## Ag1 Rh1 S2 (#11)
HSE06 hybrid DFT results
calculated electronic band gap: 1.64 eV

## CoCl₂·6H₂O (#12)
r²SCAN+U+rVV10 results
calculated electronic band gap: 3.85 eV

## As4 Ca2 Mn1 Pd3 (#115)
HSE06 hybrid DFT results
calculated electronic band gap: 0.00 eV

## CsScF4 (Pmmn)
r2SCAN meta-GGA results
calculated electronic band gap: 6.79 eV

## Mg2Nb2MoO8 (C2/c)
HSE06 hybrid DFT results
calculated electronic band gap: 1.36 eV

## Bi1 Li2 Na1 (#225)
HSE06 hybrid DFT results
calculated electronic band gap: 0.84 eV

## Au1 In1 Te3 Zr1 (#63)
HSE06 hybrid DFT results
calculated electronic band gap: 0.00 eV

## Cu4 Ga4 Sr3 (#217)
r2SCAN meta-GGA results
calculated electronic band gap: 0.00 eV

## Ag2 Ca3 F8 (#10)
HSE06 hybrid DFT results
calculated electronic band gap: 4.05 eV

## FeRh4Pt (P4/mmm)
HSE06 hybrid DFT results
calculated electronic band gap: 0.00 eV

## K3IrO4 (I4/mmm)
HSE06 hybrid DFT results
calculated electronic band gap: 1.50 eV

## Cs2RbZrCl6 (R-3m)
HSE06 hybrid DFT results
calculated electronic band gap: 1.50 eV